Calculated properties

formula, case, functional, remark, result
a bilayer of GaSe-type GaInS2 (S-In-Ga-S from the bottom) on GaSe in AbbA AbbA stacking, "sites lettered from the bottom, anions in capitals, strained to a common lattice", optB86b-vdW, not checked against measurements; sensitive to the choice of valence shells, E − E(AbbA BccB) 70.68 meV per unit cell; d_int (distance between the layers' facing atomic planes) 3.738 angstrom
bilayer of GaSe-type Ga2SSe (S-Ga-Ga-Se from the bottom) on GaSe midway between AbbA BccB and AbbA CaaC stacking, "sites lettered from the bottom, anions in capitals, strained to a common lattice", r²SCAN+rVV10, not checked against measurements, E − E(AbbA BccB) 14.99 meV per unit cell; d_int (distance between the layers' facing atomic planes) 3.355 angstrom; potential step ΔV (upper minus lower vacuum) 214.8 mV